Computed values

protolytic elimination of HCl from SiCl3F + HF to form SiCl2F2 in the gas phase | ωB97X-D3(BJ) | Si–Cl interatomic distance for the bond that reacts in the first reactant 2.01 Å | Si–Cl Mayer bond order in the first reactant (reacting bond) 1.26 | first reactant's Hirshfeld charge on silicon 0.42 e | d(H–F) of the reacting bond in the second reactant 0.93 Å | Mayer bond index for the H-F bond that reacts in the second reactant 0.97